Computed values

formula	space group	functional	remark	bulk over shear modulus	longitudinal sound speed [km/s]	transverse sound speed [km/s]	mean sound speed [km/s]	Debye temperature [K]	minimum lattice thermal conductivity [W/(m K)]
ordered Ba₀.₈₁₂₅Sr₀.₁₈₇₅	Amm2	r2SCAN	metallic, and in good metals electrons carry most of the heat	1.48	2.31	1.38	1.53	113	0.17